According to PET-MAD-S 1.6 (machine-learned potential), orthorhombic Ag4GaSnSb2 [Pmm2] (remark: doubtful: it relaxed to a cell whose proportions differ from the given one's by over 8%) has a volume of 21.3 Å3/atom.
At the BEEF-vdW level, a neutral Fe vacancy (site 2 of 2) in angelellite (Fe4As2O11) (pure-element reservoirs, 34-atom supercell) (remark: not the ground state; doubtful: it includes the strain energy of another functional's geometry) shows a ΔEf of 3.75 eV.
According to DFT (PBEsol), the (11-20) surface of RhCo3Ni2 [P3m1] (6.3 Å film) has a ⟨dNN⟩ of 2.387 Å, a film thickness measured between the outermost atomic centers of 5.221 Å and a minimum nearest-neighbour distance of 2.333 Å.
At the r2SCAN meta-GGA level, hexagonal ScNi2Sb [P6_3/mmc] shows a volume of 15.7 Å3/atom.
At the DFT (PBEsol) level, a substitutional Zn impurity at the vanadium site in orthorhombic TaVO5 [Pnma] (1/4 substitution) shows a net μ_spin per cell of 3 μ_B and a largest local spin magnetic moment μ_spin of 0.815 μ_B.
At the HSE06 hybrid DFT level, a (11-20)-oriented surface of trigonal Y3Sb2Se [P-3m1] (4.2 Å thick film) shows a computed band gap Eg of 0.00 eV.
According to DFT (PBEsol), a neutral interstitial F atom in hexagonal CsZnAs [P6_3/mmc] (pure-element reservoirs, 24-atom supercell) has a ΔEf of -3.48 eV.
According to DFT (PBEsol), a neutral Cr vacancy in hexagonal Nb2Cr3Si [P6_3/mmc] (36-atom simulation cell) has an electronic DOS in a window of about ±0.4 eV centered on the Fermi energy of 0.727 states/eV per atom.
At the r2SCAN meta-GGA level, a substitutional Se impurity at the O site (site 3 of 4) in monoclinic Ba2VO4 [P2_1/c] (1/16 substitution) shows a net μ_spin per cell of 4 μ_B and a largest local spin magnetic moment μ_spin of 0.726 μ_B.
At the HSE06 hybrid DFT level, a (110)-oriented surface of cubic NbW3 [Fm-3m] (6.7 Å thick film) (remark: doubtful: it includes the strain energy of another functional's geometry) shows an E_surf of 3.60 J m-2.
According to DFT-LDA, a neutral Ag self-interstitial in trigonal Ag2CuAl9 [P-3] (pure-element reservoirs, 36-atom supercell) (remark: doubtful: it includes the strain energy of another functional's geometry) has a ΔEf of 0.14 eV.
At the rVV10 level, trigonal NbWMoS6 [P3m1] shows an electronic DOS in a window of about ±0.4 eV centered on the Fermi energy of 0.269 states/eV per atom.